Computed values

At the r2SCAN level, AlSiCN in P3m1 (remark: signs depend on the cell's orientation) shows a nonlinear optical coefficient d22 of -3.84 pm/V, a nonlinear optical coefficient d31 of 1.89 pm/V and a nonlinear optical coefficient d33 of 1.55 pm/V.
At the r2SCAN level, the boron 1s core state in zinc-blende boron monophosphide (reference: ZrB2, in space group 191) shows a BE relative to the VBM of 187.78 eV, a core-level shift of -0.12 eV, a core-level binding energy shift due to initial-state effects of -0.53 eV and a screening contribution to ΔEB of 0.41 eV.
At the r2SCAN level, NiGaCr₄S₈ in F-43m (at 600 K) shows a κL of 6.9 W/m·K, an isotope-pure lattice thermal conductivity (LTC) of 6.9 W/m·K, a κph with boundary scattering for 100 nm grains of 4.3 W/m·K, a phononic thermal diffusivity of 3.0 mm²/s, a constant-volume heat capacity of 2.32 MJ/(m³ K) and a Cv-weighted anharmonic phonon linewidth as % of frequency of 1.5.
At the r2SCAN+rVV10 and r2SCAN level, HgZn₂Te₃ in Cc (remark: signs depend on the cell's orientation) shows a piezoelectric stress coefficient e31 of -0.02 C/m², a piezoelectric stress coefficient e32 of 0.02 C/m², a piezoelectric stress coefficient e33 of 0.03 C/m² and a piezoelectric stress coefficient e35 of 0.00 C/m².
At the PBEsol on HSE06 bands + spin-orbit coupling level, p-type carriers in gallium mononitride shows a ħω_max of 92 meV.
According to r2SCAN, magnesium aluminium oxide in P3m1 has an average frequency weighted by the Mg partial VDOS of 381 1/cm, an average frequency weighted by the Al partial VDOS of 431 1/cm and an average frequency weighted by the O partial VDOS of 518 1/cm.
At the r2SCAN level, Co8Ir in I4/mmm shows a per-axis rms displacement of Co atoms from equilibrium at 298 K of 0.067 angstrom and a per-axis rms displacement of Ir atoms from equilibrium at 298 K of 0.060 angstrom.
At the r2SCAN + spin-orbit coupling level, mobile electrons in Ca₃Ga₄O₉ in Cmm2 shows a Seebeck coefficient α for a doping density of 1e+18/cm³ at 300 K of -369 μV K⁻¹, a Seebeck coefficient α for a doping density of 1e+19/cm³ at 300 K of -182 μV K⁻¹ and a Seebeck coefficient α for a doping density of 1e+20/cm³ at 300 K of -54 μV K⁻¹.
According to r2SCAN, Sr₂AuN in Cmcm (remark: may be too low, without LO-TO splitting) has a maximum phonon wavenumber of 413 1/cm.
According to PBEsol + spin-orbit coupling, Sc₃P₂Te in P6₃/mmc has a ħω_max of 43 meV.
At the r2SCAN level, BeZnSi₂P₄ in I-4 shows a main Raman peak position of 226 1/cm, an area % of the strongest Raman peak of 25, a scattering efficiency of the most intense Raman band of 740 ×10⁻⁹ per cm per sr, a total Raman scattering efficiency of 3000 ×10⁻⁹ per cm per sr and a mean ε∞ of 9.13.
According to r2SCAN+rVV10, Mg₂In₂SeS₄ in P-3m1 (at 300 K) has a cutoff frequency for 50% of the phonon heat transport in 100 nm grains of 71 1/cm and a cutoff frequency for 90% of the phonon heat transport in 100 nm grains of 120 1/cm.
According to r2SCAN + spin-orbit coupling, electrons in RhB in P63/mmc (remark: The undoped crystal's own electrons and holes change the coefficient by 10 μV/K or more up to 10²¹ per cm³ at 300 K, up to 10²¹ at 600 K and up to 10²¹ at 900 K, and the second set's often at heavier doping and lower temperature too. Those values hang on the overlap, and on giving electrons and holes the same relaxation time. r2SCAN can close a real gap. HSE06 gives these bands no gap) has a Seebeck coefficient α for a doping density of 1e+18/cm³ at 300 K of 0 μV K⁻¹, a Seebeck coefficient α for a doping density of 1e+19/cm³ at 300 K of 0 μV K⁻¹, a Seebeck coefficient α for a doping density of 1e+20/cm³ at 300 K of 0 μV K⁻¹ and a Seebeck coefficient α for a doping density of 1e+21/cm³ at 300 K of 0 μV K⁻¹.
At the r2SCAN level, Hf₂ZrN₂ in R-3m shows an average self-force constant of Hf of 213 N/m, an average self-force constant of Zr of 250 N/m and an average self-force constant of N of 189 N/m.
According to r2SCAN + spin-orbit coupling, SrPtSi in P2₁3 (remark: The undoped crystal's own electrons and holes change the coefficient by 10 μV/K or more up to 10²¹ per cm³ at 300 K, up to 10²¹ at 600 K and up to 10²¹ at 900 K, and the second set's often at heavier doping and lower temperature too. Those values hang on the overlap, and on giving electrons and holes the same relaxation time. HSE06 gives these bands no gap) has an intrinsic thermopower at 300 K of 7 μV K⁻¹, an intrinsic thermopower at 600 K of 14 μV K⁻¹ and an intrinsic thermopower at 900 K of 20 μV K⁻¹.
At the r2SCAN level, caesium dithionate in P6₃mc (remark: signs depend on the cell's orientation) shows a piezoelectric coefficient d15 of 0.2 pC/N, a piezoelectric coefficient d31 of -1.5 pC/N and a piezoelectric coefficient d33 of 24.2 pC/N.
According to r2SCAN+rVV10, Pt₂SnS₆ in C2/m (at 300 K) has a frequency at 50% cumulative lattice thermal conductivity of 65 1/cm and a frequency at 90% cumulative lattice thermal conductivity of 125 1/cm.
According to r2SCAN+rVV10, BiIn₂Se₄ in P4/nnc has a maximum phonon wavenumber of 245 1/cm, a phonon band center of 123 1/cm, a ΘD from the first moment of the phonon DOS of 237 K, a largest phonon band gap of 11 1/cm, a vibrational zero-point energy of 23.0 meV/atom and a cv at 298 K of 0.223 J/(g K).
According to r2SCAN+U+rVV10, cesium trichlorochromate(II) in C2/c has an average frequency weighted by the Cs partial VDOS of 53 1/cm, an average frequency weighted by the Cr partial VDOS of 182 1/cm and an average frequency weighted by the Cl partial VDOS of 161 1/cm.
According to r2SCAN, Mg₃InGaO₆ in R3m (at 600 K) has a frequency at 50% cumulative lattice thermal conductivity of 91 1/cm and a frequency at 90% cumulative lattice thermal conductivity of 287 1/cm.
At the r2SCAN + spin-orbit coupling level, AgGa₅Te₈ in C2 (remark: The undoped crystal's own electrons and holes change the coefficient by 10 μV/K or more up to 10¹⁸ per cm³ at 300 K, up to 10¹⁹ at 600 K and up to 10²⁰ at 900 K, and the second set's often at heavier doping and lower temperature too. Those values, of which some even have their sign reversed, hang on the gap, and on giving electrons and holes the same relaxation time. r2SCAN usually makes a gap too narrow. HSE06 gives these bands a gap of 0.56 eV) shows a thermopower S (undoped, best-conducting direction, 300 K) of -202 μV K⁻¹, a thermopower S (undoped, best-conducting direction, 600 K) of -171 μV K⁻¹, a thermopower S (undoped, best-conducting direction, 900 K) of -151 μV K⁻¹, a Seebeck coefficient α without doping (second most conductive axis, T = 300 K) of -182 μV K⁻¹, a Seebeck coefficient α without doping (second most conductive axis, T = 600 K) of -107 μV K⁻¹ and a Seebeck coefficient α without doping (second most conductive axis, T = 900 K) of -93 μV K⁻¹.
At the r2SCAN+rVV10 level, AgVP2Se6 in P1 shows a per-axis rms displacement of Ag atoms from equilibrium at 298 K of 0.200 angstrom, a per-axis rms displacement of V atoms from equilibrium at 298 K of 0.102 angstrom, a per-axis rms displacement of P atoms from equilibrium at 298 K of 0.101 angstrom and a per-axis rms displacement of Se atoms from equilibrium at 298 K of 0.115 angstrom.
At the r2SCAN + spin-orbit coupling level, p-type carriers in simmonsite (Na₂LiAlF₆) (remark: The holes are so heavy that they may hop rather than move in bands, which the calculation assumes) shows a Seebeck coefficient α for a doping density of 1e+18/cm³ at 300 K of 863 μV K⁻¹, a Seebeck coefficient α for a doping density of 1e+19/cm³ at 300 K of 665 μV K⁻¹, a Seebeck coefficient α for a doping density of 1e+20/cm³ at 300 K of 466 μV K⁻¹ and a Seebeck coefficient α for a doping density of 1e+21/cm³ at 300 K of 268 μV K⁻¹.
According to r2SCAN+rVV10, PtGeSe4 in C2/m has a phonon free energy at 50 K of 30 meV/atom, a phonon free energy at 100 K of 26 meV/atom, a phonon free energy at 200 K of 7 meV/atom, a phonon free energy at 298 K of -23 meV/atom, a phonon free energy at 600 K of -157 meV/atom and a phonon free energy at 1000 K of -395 meV/atom.